First-principles data

* 4H-silicon carbide, C_Si-Mg_Si, Si h site and Si k site, spin polarization 2 μB at q=0, 1 μB at q=-1, metastable atomic arrangement at q=-1: HISS (remark: the spin is unsure; such barriers missed their lab check, and real ones can be far lower) Marcus barrier for valence-band hole capture by the -1 charge state 0.13 eV
* rock-salt magnesium oxide, Hg_Mg center, spin-polarized, total moment 2 μB at charge state +2 and 1 μB at charge state +1: DFT-r2SCAN (remark: one charge would lose its carrier to a band; the carrier changes its orbital on the way; from an extrapolated curve; such barriers missed their lab check, and real ones can be far lower) Marcus barrier for valence-band hole capture by the +1 charge state 0.23 eV